Computed values

Task: estimate the LAK on r2SCAN geometries result for an O atom (bonded to 2 In and 1 Ga; 3.17 Å from the defect) at an O vacancy holding one H (charge -1; as H on metal; the missing O was bonded to 2 In and 1 Zn; nearest metals In at 1.8 Å, In at 1.8 Å, Zn at 2.0 Å, Ga at 3.0 Å and Ga at 3.4 Å) in amorphous InGaZnO4 cooled from the melt at 3 K/ps (remark: such values missed their lab check; a learned potential made the glass; metals trap two of the electrons, and in HSE06 such forms are almost never as stable as charge +1).
Answer: ¹⁷O QCC (C_Q) 4.02 MHz